Computed values

At the DFT-LDA level, rhombohedral ScLaBiFeO$_{6}$ [R3, no. 146] (remark: not the ground state; doubtful: it includes the strain energy of another functional's geometry) shows a formation energy referenced to the R3 phases of ScBi$_{2}$FeO$_{6}$ and ScLa$_{2}$FeO$_{6}$ of 7.660 meV per atom.
According to DFT (PBE), a (0001)-oriented surface of low quartz (silica) (5.5 Å film) has a calculated bandgap energy of 3.42 eV. In the lab, bulk SiO2 (quartz, P3121) shows a band gap of 9.0 eV (approximate).
At the DFT (PBE) level, a neutral vacant Si site ($\mathrm{Va_{Si}}$) (next to 3 Ge and 1 Si) in rhombohedral ordered Ge$_{0.25}$Si$_{0.75}$ [R-3m, no. 166] (32-atom cell, Ge-rich) shows an E$_{form}$ of 2.40 eV.
According to DFT (PBE), a neutral vacant Bi site ($\mathrm{Va_{Bi}}$) (4-fold site) in a sheet of Bi$_{2}$OSe$_{2}$ (20-atom cell) (remark: doubtful) has a vacuum work function of 5.38 eV.